Simulation summary

F at an interstitial site in a-InGaZnO₄, q = -1, fluoride, d(F–Ga) = 1.88 Å, d(F–In) = 2.39 Å; r2SCAN meta-GGA (remark: a learned potential made the glass); maximum harmonic wavenumber ν̃_max of the defect atoms, host held fixed 432 cm^-1; atoms-in-molecules (AIM) charge on that fluorine atom -0.80 e